When a sheet of Y2GeCl2 (P-3m1) (1 layer) is calculated with LDA, the electron affinity is 4.64 eV. When the (110) tetragonal RhCo₂Ni surface (P4mm, tetragonal) (3.6 Å thick layer) is calculated with HSE06 (remark: doubtful: it includes the strain energy of another functional's geometry), the specific surface energy is 1.59 J/m^2.